Q: What does SevenNet-0 (machine-learned potential) give for Sr4SbAsBr2 in I-4m2?
A: The isotropic aggregate VS is 1.813 km/s and the Debye temperature from elastic constants is 185.6 K.

Q: What does r²SCAN give for the (10-10) face of MgAl2B6 in P6/mmm (4.5 Å film)?
A: The E_vac − EF is 5.06 eV.

Task: estimate the AM05 result for a neutral vacancy on the germanium sublattice (V_Ge) (site 3 of 3) in SrNiGe2 in P2/m (32-atom cell).
Answer: mean density of states in a window of roughly ±0.4 eV centred on EF 0.536 states/eV per atom

Q: What does GGA-PBEsol give for VNbO4 in Cmm2?
A: The average volume per atom is 10.8 A^3/atom.

Q: What does BEEF-vdW give for the (101) face of BaNiGe in P4/nmm (11.3 Å film)?
A: The mean density of states in a window of roughly ±0.2 eV centred on EF is 0.806 states/eV per atom.

Q: What does HSEsol give for the (110) face of CaAuGa in C2/m (7.8 Å film)?
A: The mean density of states in a window of roughly ±0.2 eV centred on EF is 0.559 states/eV per atom.

Q: What does r²SCAN give for HfTiNiSi2 in Pmc21?
A: The isotropic aggregate VS is 3.682 km/s and the Debye temperature from elastic constants is 497.2 K.

Q: What does PET-MAD-S 1.6 (machine-learned potential) give for Zr2Ge in I4/mcm?
A: The Voigt–Reuss–Hill shear modulus is 66.18 GPa, the polycrystalline Young's modulus (Hill) is 166.1 GPa, the single-crystal elastic constant C11 is 191.3 GPa, the single-crystal elastic constant C12 is 84.38 GPa, the single-crystal elastic constant C13 is 66.80 GPa and the single-crystal elastic constant C33 is 199.2 GPa.

Task: estimate the HSE result for the (10-10) face of NbAu2 in P6/mmm (8.0 Å film) (remark: doubtful: it includes the strain energy of another functional's geometry).
Answer: surface energy 2.09 J/m2

Task: estimate the PBEsol+U result for a substitutional nitrogen impurity at the oxygen site (N_O) (5-fold site) in La2FeAlO6 in C2/m (4.17% N).
Answer: M_tot per cell 19 μB and largest on-site spin moment 4.281 μB

Q: What does r2SCAN+D4 give for a neutral vacancy on the arsenic sublattice (V_As) (site 4 of 5) in Ga5AlPAs5 in Cm (36-atom cell, from the pure elements) (remark: doubtful: it includes the strain energy of another functional's geometry)?
A: The E_f is 3.96 eV.

Task: estimate the PET-OMAD-S (machine-learned potential) result for Nb2Rh2InSb in I-42d.
Answer: softest optical mode frequency at q = 0 (negative if unstable) 95.24 1/cm